Computed values

We ran PBE on cubic intermetallic Ni2ZnAl (Fm-3m) and found that its crystal density is 7.20 g/cm³, its atomisation energy per atom is 3.96 eV/atom and its density of states at the Fermi level is 0.53 per eV per atom. We ran PBE on TaMoOsP2 (P63mc) and found that its crystal density is 11.68 g/cm³, its E_compound − E_competing phases is 161 meV atom⁻¹, its atomisation energy per atom is 6.46 eV/atom and its density of states at the Fermi level is 0.33 per eV per atom. We ran r2SCAN on tetragonal Li2CoO2 (lithium cobalt oxide) (P-4m2) and found that its crystal density is 3.70 g/cm³, its E_compound − E_competing phases is 116 meV atom⁻¹ and its atomisation energy per atom is 4.32 eV/atom. We ran r²SCAN+U on GdFeO3 (Pnma) and found that its crystal density is 7.51 g/cm³. Measurements on it find a density of 7.531 g/cm³ (single crystal, X-ray density, X-ray diffraction). When Na3Ni2CoO6 (C2/m) is calculated with r²SCAN+U, the crystal density is 4.79 g/cm³ and the E_compound − E_competing phases is 34 meV atom⁻¹. We ran r2SCAN on Zr2Ni9Pt (P-4m2) and found that its crystal density is 10.03 g/cm³, its atomisation energy per atom is 5.32 eV/atom and its density of states at the Fermi level is 0.65 per eV per atom. We ran r2SCAN on monoclinic LiPd2F5 (lithium palladium fluoride) (C2/c) and found that its crystal density is 5.15 g/cm³ and its atomisation energy per atom is 3.50 eV/atom. When rhombohedral NaCuMnTe2 (sodium copper manganese telluride) (R3m) is calculated with r2SCAN, the crystal density is 5.13 g/cm³ and the atomisation energy per atom is 3.14 eV/atom. When tetragonal Ba2MgS2F2 (I-4m2) is calculated with r2SCAN, the crystal density is 4.19 g/cm³, the E_compound − E_competing phases is 199 meV atom⁻¹ and the atomisation energy per atom is 4.75 eV/atom. When MgTi3Ru2Pt2 (P4/nmm) is calculated with PBE, the crystal density is 10.36 g/cm³, the atomisation energy per atom is 5.97 eV/atom and the density of states at the Fermi level is 0.57 per eV per atom. We ran r2SCAN on orthorhombic Tc2MnB3 (technetium manganese boride) (Cmcm) and found that its crystal density is 8.29 g/cm³, its E_compound − E_competing phases is 4 meV atom⁻¹, its atomisation energy per atom is 6.15 eV/atom and its density of states at the Fermi level is 0.35 per eV per atom. When CsTlHfO3 (Cmcm) is calculated with r2SCAN, the crystal density is 7.05 g/cm³, the E_compound − E_competing phases is 29 meV atom⁻¹ and the atomisation energy per atom is 5.38 eV/atom. We ran vdW-DF3-opt2 on tetragonal LiCuPO4 (I-4) and found that its crystal density is 3.40 g/cm³ and its E_compound − E_competing phases is 40 meV atom⁻¹. When orthorhombic intermetallic Sr4CaPtHg2 (Fmmm) is calculated with r2SCAN, the crystal density is 6.06 g/cm³, the E_compound − E_competing phases is 20 meV atom⁻¹, the atomisation energy per atom is 2.56 eV/atom and the density of states at the Fermi level is 0.71 per eV per atom. When NaCdMoF6 (P312) is calculated with r²SCAN+U, the crystal density is 4.42 g/cm³ and the E_compound − E_competing phases is 37 meV atom⁻¹. When cubic intermetallic Mn8Ni3Zn5 (Pm-3m) is calculated with r2SCAN, the crystal density is 7.28 g/cm³, the E_compound − E_competing phases is 13 meV atom⁻¹, the atomisation energy per atom is 3.11 eV/atom and the density of states at the Fermi level is 0.38 per eV per atom. We ran r²SCAN+U on BaMoF4 (I4/mcm) and found that its crystal density is 4.71 g/cm³ and its E_compound − E_competing phases is 124 meV atom⁻¹. When MnSbO2Cl (P21/c) is calculated with r2SCAN, the crystal density is 4.66 g/cm³, the E_compound − E_competing phases is 18 meV atom⁻¹ and the atomisation energy per atom is 4.14 eV/atom. We ran r²SCAN+U+rVV10 on rhombohedral NaVF3 (sodium vanadium fluoride) (R-3c) and found that its crystal density is 3.52 g/cm³ and its E_compound − E_competing phases is 23 meV atom⁻¹. When Rb6Mg7Pb5 (I4mm) is calculated with r2SCAN, the crystal density is 4.07 g/cm³, the atomisation energy per atom is 1.90 eV/atom and the density of states at the Fermi level is 0.584 per eV per atom. When monoclinic NiMnO(PO4) (C2/c) is calculated with r²SCAN+U, the crystal density is 4.31 g/cm³ and the E_compound − E_competing phases is 7 meV atom⁻¹. We ran r2SCAN on hexagonal intermetallic YPd3Ga2 (P6/mmm) and found that its crystal density is 8.67 g/cm³, its atomisation energy per atom is 4.49 eV/atom and its density of states at the Fermi level is 0.53 per eV per atom. We ran r2SCAN on AgYTe2 (R-3m) and found that its crystal density is 6.39 g/cm³, its E_compound − E_competing phases is 65 meV atom⁻¹ and its atomisation energy per atom is 3.91 eV/atom. As measured, AgYTe2 (trigonal, CuScS2 type, P3m1) has a density of 6.6 g/cm³ (X-ray). When BPO4 (F-43m) is calculated with r2SCAN, the crystal density is 2.21 g/cm³, the E_compound − E_competing phases is 137 meV atom⁻¹ and the atomisation energy per atom is 5.83 eV/atom. Measurements on BPO4 (high-cristobalite type, I-4) find a density of 2.802 g/cm³ (X-ray density). We ran PBE on rhombohedral Rb3W2Cl9 (rubidium tungsten chloride) (R3m) and found that its crystal density is 3.84 g/cm³, its E_compound − E_competing phases is 18 meV atom⁻¹ and its atomisation energy per atom is 3.64 eV/atom. When Cs3BaClF4 (I4/mcm) is calculated with r2SCAN, the crystal density is 4.09 g/cm³ and the atomisation energy per atom is 3.97 eV/atom. When rhombohedral Ag2BiSbSe4 (R-3m) is calculated with r²SCAN+rVV10, the crystal density is 7.49 g/cm³ and the atomisation energy per atom is 3.09 eV/atom. When cubic intermetallic Ta3Ru (Pm-3n) is calculated with r2SCAN, the crystal density is 15.80 g/cm³, the atomisation energy per atom is 7.84 eV/atom and the density of states at the Fermi level is 0.64 per eV per atom. When tetragonal intermetallic BaCdBi2 (I4/mmm) is calculated with r²SCAN+rVV10, the crystal density is 8.29 g/cm³, the E_compound − E_competing phases is -16 meV atom⁻¹, the atomisation energy per atom is 2.83 eV/atom and the density of states at the Fermi level is 0.16 per eV per atom. Experimentally, it has a density of 8.27 g/cm³ (SrZnBi2 type, single crystal, X-ray density, X-ray diffraction). We ran r²SCAN+rVV10 on rhombohedral CsCrH2F2 (R3m) and found that its crystal density is 3.31 g/cm³, its E_compound − E_competing phases is 111 meV atom⁻¹ and its atomisation energy per atom is 3.48 eV/atom. We ran r²SCAN+D3 on orthorhombic hafnium(II) chloride (Pnma) and found that its crystal density is 6.31 g/cm³ and its E_compound − E_competing phases is 73 meV atom⁻¹. We ran r²SCAN+rVV10 on monoclinic LiAg3Te2 (lithium silver telluride) (P21) and found that its crystal density is 7.28 g/cm³, its E_compound − E_competing phases is 26 meV atom⁻¹ and its atomisation energy per atom is 3.02 eV/atom.